Calculated properties

MnF2(100) (P42/mnm) covered by Ti2Se(100) (Pnnm) was studied in r²SCAN+rVV10 with HSE06 band edges (remark: this method failed a lab check: a barrier's change between two metals on one substrate), where its electron Schottky barrier equals 1.39 eV and its hole Schottky barrier equals 3.43 eV.

Within r²SCAN+rVV10 with HSE06 band edges, GaTe monolayer/Au(111) (remark: this method failed a lab check: a barrier's change between two contacts, against spectra) is found to have an electron Schottky barrier of 0.644 eV and a hole Schottky barrier of 1.478 eV.